Crystal, Symmetry, System, Method, Remark, Result
La2Ru3RhGe4, P-4m2, -, r²SCAN, -, length of lattice vector a 4.278 Å; c lattice constant 10.27 Å
In₂Ge₂O₇ (indium germanate), Fd3̄m, "S substitutional on O (2-fold site), 1-in-28 replacement", r²SCAN, -, length of lattice vector a 9.853 Å; average distance from the impurity site to the 2 nearest atoms 2.241 Å; volumetric strain based on volume per atom 3.461 %
Zr2TiPdNi3As4, Pm, "Pt substituting for Pd, 1 in 4", r²SCAN, -, length of lattice vector a 6.402 Å; b-axis length 3.795 Å; c lattice constant 7.303 Å; average distance from the impurity site to the 10 nearest atoms 2.773 Å; volumetric strain based on volume per atom -0.005 %
C15 NbCr₂, -, "Pb substitutional on Cr, 1-in-16 replacement", r²SCAN, -, length of lattice vector a 6.995 Å; average distance from the impurity site to the 6 nearest atoms 2.658 Å; volumetric strain based on volume per atom 3.550 %
WCoPt₂, I4/mmm, "Zr substitutional on W, 1-in-9 replacement", r²SCAN, -, length of lattice vector a 3.819 Å; c lattice constant 7.869 Å; average distance from the impurity site to the 12 nearest atoms 2.805 Å; volumetric strain based on volume per atom 1.044 %
21R-SiC, R3m, "Br substituting for C (site 1 of 7), 3.57% Br", r²SCAN, -, length of lattice vector a 3.106 Å; c lattice constant 53.47 Å; average distance from the impurity site to the 4 nearest atoms 2.418 Å; volumetric strain based on volume per atom 2.908 %
Ta3Nb2VC6, C2/m, -, r²SCAN, -, length of lattice vector a 5.421 Å; b-axis length 9.397 Å; c lattice constant 5.423 Å; density 10.86 g/cm^3; mean nearest-neighbor separation 2.192 Å; conventional unit cell angle β 109.5 deg
Ba₂SrPd₉, C2/m, -, r²SCAN, -, length of lattice vector a 9.564 Å; b-axis length 5.522 Å; c lattice constant 9.648 Å
La₂Pd₃NiGa₂, P3m1, "Hf substitutional on La (14-fold site), 1-in-8 replacement", r²SCAN, -, length of lattice vector a 4.362 Å; c lattice constant 9.424 Å; average distance from the impurity site to the 14 nearest atoms 3.080 Å; volumetric strain based on volume per atom -3.395 %
HfZr2Ti3N6, P2/m, -, r²SCAN, -, length of lattice vector a 5.418 Å; b-axis length 3.131 Å; c lattice constant 7.668 Å
KFeAs, P4/nmm, "Co substitutional on Fe, 1-in-8 replacement", GGA-PBEsol, -, length of lattice vector a 3.855 Å; c lattice constant 10.46 Å; average distance from the impurity site to the 4 nearest atoms 2.303 Å; volumetric strain based on volume per atom 0.229 %
ZrRhPdAl, I4̄m2, -, r²SCAN, -, length of lattice vector a 4.176 Å; c lattice constant 7.335 Å; density 8.505 g/cm^3; mean nearest-neighbor separation 2.779 Å; minimum atomic pair distance r_min 2.779 Å
Cr₃C₂ (chrome carbide), Cmcm, "Cu substitutional on Cr (site 1 of 2), 1-in-18 replacement", r²SCAN, -, length of lattice vector a 2.809 Å; b-axis length 9.156 Å; c lattice constant 6.892 Å; average distance from the impurity site to the 4 nearest atoms 2.013 Å; volumetric strain based on volume per atom 0.541 %
Hf3Zr3IrSb2, P31m, "Mn substituting for Zr, 1 in 9", r²SCAN, -, length of lattice vector a 7.786 Å; c lattice constant 3.658 Å; average distance from the impurity site to the 13 nearest atoms 3.225 Å; volumetric strain based on volume per atom -0.410 %
RaO (radium oxide), Fm3̄m, -, r²SCAN, -, length of lattice vector a 5.731 Å
BaSr3O4, Pm-3m, -, r²SCAN, -, length of lattice vector a 5.272 Å
AlPO₄ (aluminium phosphate), Cmcm, "Ge substitutional on P, 1-in-8 replacement", r²SCAN, -, length of lattice vector a 5.135 Å; b-axis length 7.630 Å; c lattice constant 5.974 Å; average distance from the impurity site to the 4 nearest atoms 1.730 Å; volumetric strain based on volume per atom 0.961 %
Cu₂HgSiS₄, Pmn2₁, "vanadium substitutional on Si, 1-in-4 replacement", HSE, -, length of lattice vector a 7.651 Å; b-axis length 6.528 Å; c lattice constant 6.308 Å; average distance from the impurity site to the 4 nearest atoms 2.222 Å; volumetric strain based on volume per atom 0.744 %
MgCdHg₃Te₅, Cm, -, r²SCAN, -, length of lattice vector a 8.030 Å; b-axis length 4.637 Å; c lattice constant 19.04 Å
Na3InSb2, P21/c, "Sn substituting for Sb (site 3 of 4), 1 in 16", r²SCAN, -, length of lattice vector a 10.41 Å; b-axis length 8.004 Å; c lattice constant 16.55 Å; average distance from the impurity site to the 9 nearest atoms 3.248 Å; volumetric strain based on volume per atom 0.280 %
kesterite CZTSe, I4̄, "Li substitutional on Cu (site 1 of 2), 1-in-8 replacement", r²SCAN, -, length of lattice vector a 5.718 Å; c lattice constant 11.38 Å; average distance from the impurity site to the 4 nearest atoms 2.490 Å; volumetric strain based on volume per atom 0.652 %
Y₂AuAg₃, P4mm, "Sr substitutional on Y (next to 6 Ag and 4 Au), 1-in-8 replacement", r²SCAN, -, length of lattice vector a 3.751 Å; c lattice constant 9.172 Å; average distance from the impurity site to the 10 nearest atoms 3.142 Å; volumetric strain based on volume per atom 1.861 %
B2 RuAl, Pm-3m, "Sb substituting for Ru, 1 in 16", r²SCAN, -, length of lattice vector a 3.003 Å; average distance from the impurity site to the 8 nearest atoms 2.784 Å; volumetric strain based on volume per atom 2.131 %
VNi₁₄Ga, P4/mmm, "Ag substitutional on Ni (site 1 of 5), 1-in-28 replacement", r²SCAN, doubtful, length of lattice vector a 4.988 Å; c lattice constant 7.044 Å; average distance from the impurity site to the 12 nearest atoms 2.551 Å; volumetric strain based on volume per atom 1.822 %
La₃Co₂In₄, P3, "Hg substitutional on In (next to 3 In and 6 La), 1-in-12 replacement", r²SCAN, -, length of lattice vector a 7.995 Å; c lattice constant 3.892 Å; average distance from the impurity site to the 9 nearest atoms 3.205 Å; volumetric strain based on volume per atom 0.034 %
Ga₈Te₄Se₃S, P1, "Cd substitutional on Ga (site 3 of 8), 1-in-16 replacement", rVV10, -, length of lattice vector a 4.024 Å; b-axis length 6.946 Å; c lattice constant 16.70 Å; average distance from the impurity site to the 4 nearest atoms 2.657 Å; volumetric strain based on volume per atom 0.075 %
Ta₄Nb₂C₃, P31m, -, r²SCAN, -, length of lattice vector a 5.401 Å; c lattice constant 4.954 Å
Cr5P4, I4/m, -, GGA-PBEsol, -, length of lattice vector a 8.695 Å; c lattice constant 2.934 Å
Ba₃HfSn₂O₉, P3̄m1, "In substitutional on Sn, 1-in-6 replacement", r²SCAN, -, length of lattice vector a 5.884 Å; c lattice constant 7.209 Å; average distance from the impurity site to the 6 nearest atoms 2.147 Å; volumetric strain based on volume per atom 1.120 %
Sr5Cu2O8, I4/mmm, "Pb substituting for Sr (site 2 of 2), 1 in 15", HSE, -, length of lattice vector a 8.080 Å; c lattice constant 6.522 Å; average distance from the impurity site to the 8 nearest atoms 2.665 Å; volumetric strain based on volume per atom 0.459 %
ScFeGe, P4/nmm, "Cr substitutional on Fe, 1-in-8 replacement", GGA-PBEsol, -, length of lattice vector a 3.744 Å; c lattice constant 6.681 Å; average distance from the impurity site to the 12 nearest atoms 2.687 Å; volumetric strain based on volume per atom 0.964 %
UAu₂Sn, R3̄m, -, GGA-PBEsol, -, length of lattice vector a 4.909 Å; c lattice constant 11.98 Å